First-principles data

(101) FeTe₂ surface (Pnma), no spin; r²SCAN+rVV10; work function 4.9 eV
(110) TaFe₅C surface (P4/mmm); r2SCAN meta-GGA; work function 4.8 eV
(010) Cr₄CH₂ surface (Pbam); r2SCAN meta-GGA; work function 4.1 eV
(0001) CuMg₄Mo₆N₁₂ surface (P312); DFT (PBEsol); work function 3.5 eV